| Compound | Space group | Theory | Remark | Enthalpy of formation [eV per atom] | experimental value |
|---|---|---|---|---|---|
| trigonal NaKRb3CsAs2 | P3m1 | HSE06 | - | -0.34 | - |
| monoclinic Sc3Y3C2 | C2 | PET-OMAD-S (machine-learned potential) | - | -0.25 | - |
| trigonal Ti2ZrTe6 | P-31m | rev-vdW-DF2 | - | -0.77 | - |
| CaAg2Zn2 | I4/mmm | PET-MAD-S 1.6 (machine-learned potential) | - | -0.21 | - |
| orthorhombic ZrO2 | Pbcn | SCAN | doubtful: it includes the strain energy of another functional's geometry | -3.81 | ZrO2 (baddeleyite, P21/c): formation enthalpy = -3.8023 eV/atom |
| orthorhombic V3C2 | Cmcm | vdW-DF3-opt1 | doubtful: it includes the strain energy of another functional's geometry | -0.61 | - |
| orthorhombic Al8Cu4Rh3Co | Imm2 | LDA | doubtful: it includes the strain energy of another functional's geometry | -0.66 | - |
| BaGdO3 | R-3c | HSE06 | doubtful: it includes the strain energy of another functional's geometry | -2.62 | - |
| AlGeS3 | P-31m | r2SCAN+D3(BJ) | - | -0.81 | - |
| tetragonal GaIn4Sc5 | P4/mmm | r2SCAN+SOC | doubtful: it includes the strain energy of another functional's geometry | -0.57 | - |
| trigonal NiCo2Ti2Si4 | P-3m1 | r2SCAN | - | -0.52 | - |
| rhombohedral CuMg2Ca2 | R-3m | PBEsol | - | -0.04 | - |
| tetragonal InPd2Ti2 | P4/mbm | PBEsol | - | -0.53 | - |
| tetragonal Sn2Au7PdSr4Ge6 | I-42m | PBEsol | - | -0.57 | - |
| orthorhombic CaBa2F6 | Immm | r2SCAN | - | -4.16 | - |
| tetragonal Sn3IrCa | I4mm | LDA | doubtful: it includes the strain energy of another functional's geometry | -0.37 | - |
| tetragonal SnIn4Zn3Ba2 | P-4m2 | rev-vdW-DF2 | doubtful: it includes the strain energy of another functional's geometry | -0.35 | - |
| Ta4TiC5 | Immm | r2SCAN | - | -0.82 | - |
| monoclinic ZnCa3Sr | Cm | AM05 | doubtful: it includes the strain energy of another functional's geometry | 0.01 | - |
| Hf2NiSi3 | Fmmm | optPBE-vdW | - | -0.57 | - |
| tetragonal CuPt12Rh3 | P4/mmm | PET-OMat-S (machine-learned potential) | - | -0.04 | - |
| GaAlP2 | R-3m | r2SCAN+D4 | - | -0.39 | - |
| monoclinic HgCdSeTe | Cm | r2SCAN+D4 | - | -0.40 | - |
| HfNi3Zn2 | P-3m1 | PBEsol | - | -0.36 | - |
| tetragonal Fe4YbGe2 | P42/mnm | PBEsol | - | -0.30 | - |
| orthorhombic Sc2SrS4 | Cmcm | MACE-MPA-0 (machine-learned potential) | - | -1.98 | - |
| orthorhombic InAu3Pd | Cmcm | HSE06 | doubtful: it includes the strain energy of another functional's geometry | -0.30 | - |
| monoclinic Nb3Ti3C2As2 | Cm | PET-MAD-S 1.6 (machine-learned potential) | - | -0.88 | - |
| tetragonal In4PtMg | I4/mcm | vdW-DF2 | doubtful: it includes the strain energy of another functional's geometry | -0.10 | - |
| Ba5Sb2O2 | C2/m | HSE06 | - | -1.81 | - |
| orthorhombic PdSc3O | Cmcm | r2SCAN | - | -1.69 | - |
| tetragonal MoWTa | I4mm | PBEsol | - | -0.15 | - |